DFT results

Q: What does HSE06+D3(BJ) give for S_O near the interface of monolayer MoS2 capped with amorphous HfO2 (6.0 Å deep in the a-HfO2 layer measured from interface 1, bonded to 3 Hf) (remark: one site in one model; a metastable level; this method missed its lab check; includes rebonding)?
A: The vertical transition level εv(+1 → 0) above the monolayer MoS2 valence band maximum is 1.60 eV, the Franck-Condon shift in the final state of the +1 → 0 charge transition is 1.17 eV and the ΔQ (+1/0) is 5.5 amu^½ Å.